First-principles data

compound  space group  case  theory  remark  formation energy [eV/atom]  expt.
Sc4IrNi2  No. 166  -  SevenNet-l3i5 (machine-learned potential)  -  -0.61  -
ZrNb2N  No. 129  -  LDA  doubtful: it includes the strain energy of another functional's geometry  -1.02  -
Ag3Sn  No. 44  -  HSE06  doubtful: it includes the strain energy of another functional's geometry  0.01  Ag3Sn (Pmmn): formation enthalpy = -0.0435 eV/atom (298 K)
Ca12Sn3SiO4  No. 123  -  MACE-MPA-0 (machine-learned potential)  -  -1.65  -
MnPdCoNi5  No. 38  -  PET-OMat-S (machine-learned potential)  -  -0.01  -
Co2BiO6  No. 162  -  LDA  doubtful: it includes the strain energy of another functional's geometry  -1.35  -
Ni3RhAl8  No. 221  -  vdW-DF-cx  doubtful: it includes the strain energy of another functional's geometry  -0.46  -
WMo4Se10  No. 8  sheet, 1 layer  rVV10  -  -0.47  -
NbWSi2C4  P3m1  -  r²SCAN  -  0.05  -
VSn3S3Se5  No. 6  -  r2SCAN+D3(BJ)  doubtful: it includes the strain energy of another functional's geometry  -0.52  -
Mg2Pb3S3Se2  R3m  -  HSE06  -  -0.89  -
CuAg2Ni3O6  No. 12  -  PBEsol  doubtful: it relaxed to a cell whose proportions differ from the given one's by over 8%  -0.68  -
SnPb3Se4  Cm  -  rev-vdW-DF2  -  -0.54  -
Cu2Sb3  R-3c  -  HSE06  doubtful: it includes the strain energy of another functional's geometry  0.09  -
Sr2CaPbS4  No. 10  -  PBEsol  -  -1.79  -
HfTaNbWC4  No. 8  -  vdW-DF-cx  -  -0.63  -